{"formula": "Y5Zn", "sg": "P4/mmm", "case": "(110) surface, 10.0 Å film", "xc": "vdW-DF-C09", "WF [eV]": 2.3}
{"formula": "CoAg3Cu2 (100) surface", "sg": "C2/m", "case": "film thickness 16.4 Å", "xc": "PBEsol", "WF [eV]": 4.5}
{"formula": "TaAu5 (100) surface", "sg": "C2/m", "case": "film thickness 17.9 Å", "xc": "LDA", "WF [eV]": 4.7}
{"formula": "SrLaGe4 (100) surface", "sg": "I-4m2", "case": "film thickness 9.0 Å", "xc": "PBEsol", "WF [eV]": 3.3}
{"formula": "Ni2AuIn (10-10) surface", "sg": "P6mm", "case": "film thickness 5.8 Å", "xc": "r²SCAN", "WF [eV]": 4.4}
{"formula": "Sr2AlO4 (001) surface", "sg": "I4/mmm", "case": "film thickness 6.2 Å", "xc": "r²SCAN", "WF [eV]": 4.2}
{"formula": "Hf4FePt (101) surface", "sg": "P4/mcc", "case": "film thickness 4.2 Å", "xc": "HSE06", "WF [eV]": 3.7}
{"formula": "Sc2SiS (11-20) surface", "sg": "R-3m", "case": "film thickness 5.5 Å", "xc": "PBEsol", "WF [eV]": 4.0}
{"formula": "Sr2CuGe2", "case": "thin film exposing the (010) face, thickness ≈ 9 Å, indices referred to the ordered cell, Ba substituted for the outermost Sr", "xc": "r²SCAN", "WF [eV]": 2.6}
{"formula": "Ta2RuAl3 (10-10) surface", "sg": "P63/mmc", "case": "film thickness 8.8 Å", "xc": "HSE06", "WF [eV]": 4.1}
{"formula": "Pt3Ga (101) surface", "sg": "I4/mcm", "case": "film thickness 9.0 Å", "xc": "TM", "WF [eV]": 5.2}
{"formula": "GdLa2O3", "case": "thin film exposing the (10-10) face, thickness ≈ 9 Å, indices referred to the ordered cell, Lu substituted for the outermost La", "xc": "HSE06", "remark": "doubtful", "WF [eV]": 3.4}